We ran r2SCAN on HSE06 geometries on a titanium interstitial in 4H-SiC (4H polytype, charge 0, spin 1, about Cs symmetry, nucleus: C with 4 Si at 1.83 to 1.98 Å and 1 Ti at 2.13 Å, 2.13 Å from the atom with the most spin) (remark: the ground state is unsure) and found that its net spin on the atom (in its Voronoi cell) is 0.121 electrons.
When Nb on Hf's site in monoclinic HfO2 (space group P21/c) (charge -1, spin 1, about C1 symmetry, nucleus: Hf with 7 O at 2.06 to 2.25 Å, 3.38 Å from the atom with the most spin) is calculated with HSE06, the net spin on the atom (in its Voronoi cell) is 0.012 electrons and the net d spin on the atom (in its PAW sphere) is 0.009 electrons.
We ran HSE06 on a defect pair of a single vacancy and a single vacancy in Ge (at the measured lattice, charge -2, spin 1, about C2h symmetry, nucleus: Ge with 4 Ge at 2.45 to 2.49 Å, 2.49 Å from the atom with the most spin, mean of 4 alike) (remark: the ground state is unsure; probably depends on the cell's size) and found that its net spin on the atom (in its Voronoi cell) is 0.028 electrons, its net s spin on the atom (in its PAW sphere) is 0.003 electrons, its net p spin on the atom (in its PAW sphere) is 0.011 electrons and its net d spin on the atom (in its PAW sphere) is 0.001 electrons.
We ran r2SCAN on HSE06 geometries on a defect pair of a phosphorus-on-silicon substitution and a hydrogen interstitial in α-quartz SiO2 (charge -1, spin 1/2, about C1 symmetry, nucleus: Si with 4 O at 1.59 to 1.63 Å, 2.96 Å from the atom with the most spin) (remark: this charge is never the stable one) and found that its net spin on the atom (in its Voronoi cell) is 0.002 electrons.
When a vacancy of N next to a vacancy of Si in β-Si3N4 (space group P63/m) (charge +1, spin 1, on the N site with 3 Si at a mean 1.73 Å, about C1 symmetry, nucleus: Si with 4 N at 1.71 to 1.74 Å, 3.25 Å from the atom with the most spin, mean of 2 alike) is calculated with PBEsol on HSE06 geometries, the net spin on the atom (in its Voronoi cell) is 0.005 electrons.
When chromium at a substitutional site in Si (charge -1, spin 3/2, about C3v symmetry, nucleus: Si with 4 Si at 2.32 to 2.36 Å, 3.8 Å from the atom with the most spin, mean of 3 alike) is calculated with PBEsol on HSE06 geometries, the net spin on the atom (in its Voronoi cell) is 0.003 electrons.
When a nitrogen-site vacancy in sinoite (Si2N2O) (charge -2, spin 1/2, about C1 symmetry, nucleus: Si with 1 O at 1.72 Å, 2 N at 1.88 to 1.98 Å and 2 Si at 2.36 to 2.37 Å, with the most spin) is calculated with DD-PBE0 on HSE06 geometries, the net spin on the atom (in its Voronoi cell) is 0.281 electrons.
When interstitial Zr in monoclinic ZrO2 (space group P21/c) (charge -1, spin 1/2, about C1 symmetry, nucleus: Zr with 7 O at 2.10 to 2.36 Å and 1 Zr at 2.63 Å, 5.11 Å from the atom with the most spin) is calculated with PBEsol on HSE06 geometries, the net spin on the atom (in its Voronoi cell) is 0.093 electrons.
We ran DD-PBE0 on HSE06 geometries on a vacancy of O in HfSiO4 (space group I41/amd) (charge +1, spin 1/2, about Cs symmetry, nucleus: Hf with 7 O at 2.06 to 2.22 Å, 3.12 Å from the atom with the most spin) (remark: this charge is never the stable one) and found that its net spin on the atom (in its Voronoi cell) is 0.037 electrons.